Simulation summary

When HfZr2SnO8 (P-42m, no. 111) is calculated with DFT (PBEsol) (remark: doubtful: two programs disagree under PBEsol), the hole mass (harmonic mean over directions) is 3.669 m_e.

We ran DFT (r2SCAN) on CsRb2KAu2Bi2 (Pm, no. 6) (remark: doubtful) and found that its hole mass (harmonic mean over directions) is 1.763 m_e.

We ran DFT (PBEsol) on Au2Al2SeS3 (Cm, no. 8) (remark: doubtful) and found that its hole mass (harmonic mean over directions) is 0.442 m_e.

We ran DFT (LDA) on Cs2PdH6 (Fm-3m, no. 225) (remark: doubtful) and found that its hole mass (harmonic mean over directions) is 1.505 m_e.

We ran GAM on CaZn2SeO6 (R3, no. 146) (remark: doubtful) and found that its hole mass (harmonic mean over directions) is 4.713 m_e.

We ran DFT (r2SCAN) on Na2LiAsSe4 (I-4, no. 82) and found that its hole mass (harmonic mean over directions) is 1.005 m_e.

When AuSnAs (R3m, no. 160) is calculated with PBEsol+D3, the hole mass (harmonic mean over directions) is 0.225 m_e.

We ran mTASK on Sc2InYN4 (R3m, no. 160) (remark: doubtful) and found that its hole mass (harmonic mean over directions) is 0.419 m_e.

When Zr2PtNiGe2 (P-4m2, no. 115) is calculated with DFT (r2SCAN), the hole mass (harmonic mean over directions) is 0.454 m_e.

When Th3Te3H3IBr2 (Cm, no. 8) is calculated with MS0, the hole mass (harmonic mean over directions) is 0.898 m_e.

When LiAgTeBr6 (R3, no. 146) is calculated with r2SCAN+D3(BJ) (remark: doubtful), the hole mass (harmonic mean over directions) is 2.394 m_e.

We ran DFT (r2SCAN) on HgAsAlSeTe3 (P1, no. 1) (remark: doubtful) and found that its hole mass (harmonic mean over directions) is 0.806 m_e.